| Crystal | Space group | System | Method | Remark | ΔE_sub [eV] |
|---|---|---|---|---|---|
| Pd₃Al | I4/mcm, tetragonal | point defect Sn_Al, 1 in every 8 substituted | optB88-vdW | doubtful: it includes the strain energy of another functional's geometry | 0.84 |
| Mn₂Cr₃GaS₈ | R3̄m, rhombohedral | point defect Cu_Mn, 1 in every 4 substituted | GAM | doubtful: it includes the strain energy of another functional's geometry | 1.76 |
| LaYSbBi | R3m, rhombohedral | point defect As_Sb, 1 in every 7 substituted | MACE-MPA-0 (machine-learned potential) | - | -0.49 |
| HfZrTaS₆ | - | point defect Br_S (next to 1 Hf and 2 Zr) in a sheet, 1 in every 18 substituted | HSE06 | doubtful: it includes the strain energy of another functional's geometry | -0.02 |
| β-B₃Si | - | point defect Cl_B (site 2 of 4), 1 in every 48 substituted | r2SCAN | - | 6.02 |
| Ta5WCN5 | Pm | F substituting for N (site 1 of 5), 1 in 10 | HSE06 | - | 2.04 |
| Ga4PAsSb2 | I-4 | Te substituting for P, 1 in 4 | SevenNet-l3i5 (machine-learned potential) | - | 0.35 |
| hexagonal WSi₂ | P6₂22, hexagonal | point defect Cu_W, 1 in every 9 substituted | PBEsol | - | 2.64 |
| V₂CrMn | P4/mmm, tetragonal | point defect Zn_Mn, 1 in every 8 substituted | PET-OMat-S (machine-learned potential) | - | 1.13 |
| TlCl | Fm3̄m, cubic | point defect Pb_Tl, 1 in every 16 substituted | r2SCAN | - | 1.46 |
| Nb₂Fe | I4/mcm, tetragonal | point defect Co_Fe, 1 in every 8 substituted | MS-PBEl | doubtful: it includes the strain energy of another functional's geometry | -0.48 |
| TiPt₁₂Sn₃ | P4/mmm, tetragonal | point defect Zn_Sn (site 1 of 2), 1 in every 6 substituted | BEEF-vdW | doubtful: it includes the strain energy of another functional's geometry | -0.04 |
| PdNF | P1̄, triclinic | point defect Cl_F, 1 in every 12 substituted | optPBE-vdW | doubtful: it includes the strain energy of another functional's geometry | 1.34 |
| CaAgRhH₆ | F4̄3m, cubic | point defect Na_Ca, 1 in every 8 substituted | mBEEF | doubtful: it includes the strain energy of another functional's geometry | 3.73 |
| Y₃SnC | R3̄m, rhombohedral | point defect O_C, 1 in every 7 substituted | PBEsol | - | -4.42 |
| Au | - | point defect Na_Au, 1 in every 27 substituted | PBEsol | - | -0.62 |
| TiSi2 | P3212 | Nb substituting for Ti, 1 in 9 | r2SCAN+SOC | doubtful: it includes the strain energy of another functional's geometry | -0.16 |
| GeSi₇C₇Sn | P3m1, trigonal | point defect In_Si (site 4 of 7), 1 in every 21 substituted | r2SCAN-L | doubtful: it includes the strain energy of another functional's geometry | -0.09 |
| Y₆Te₃Se₂ | C2/m, monoclinic | point defect S_Se, 1 in every 6 substituted | r2SCAN | - | -0.45 |
| epsilon-TiO | - | point defect Mg_Ti (6-fold site), 1 in every 18 substituted | r2SCAN | - | 0.92 |
| TiTaPtAl₃ | Amm2, orthorhombic | point defect Ir_Pt, 1 in every 6 substituted | BEEF-vdW | doubtful: it includes the strain energy of another functional's geometry | 0.48 |
| ZrTi3N4 | I4/mmm | O substituting for N (next to 4 Ti and 2 Zr), 1 in 16 | HSE06 | doubtful: the cell isn't fully relaxed | -1.66 |
| Mg3Pd4Sb | R-3m | Ga substituting for Sb, 1 in 4 | HSE06 | - | -0.12 |
| Sc₆Al₂N | Fm3̄m, cubic | point defect Ga_Al, 1 in every 8 substituted | r2SCAN | - | -0.35 |
| double perovskite Ba₂YbNbO₆ | - | point defect N_O, 1 in every 18 substituted | r2SCAN | - | 5.63 |
| RuRh₅Al₆ | Immm, orthorhombic | point defect Sn_Al (next to 6 Rh and 2 Ru), 1 in every 12 substituted | rev-vdW-DF2 | doubtful: it includes the strain energy of another functional's geometry | 2.90 |
| Sc₂Ru₁₂P₇ | P6̄, hexagonal | point defect Cl_P (7-fold site), 1 in every 14 substituted | PBEsol | - | 3.70 |
| MgCd₂S₃ | P3m1, trigonal | point defect Bi_S (site 1 of 6), 1 in every 18 substituted | SevenNet-0 (machine-learned potential) | - | 2.82 |
| NaScP₂S₆ | Fdd2, orthorhombic | point defect Bi_S (site 2 of 3), 1 in every 24 substituted | r2SCAN | - | 2.62 |
| alpha-Li₂IrO₃ | - | point defect Hf_Ir, 1 in every 6 substituted | r2SCAN | doubtful | -7.98 |
| IrNi2AgO6 | R3 | F substituting for O (4-fold site), 1 in 24 | LDA | doubtful: it includes the strain energy of another functional's geometry | -0.49 |
| La₃Ir₂ | R3̄, rhombohedral | point defect Ba_La (14-fold site), 1 in every 18 substituted | r2SCAN | - | 1.00 |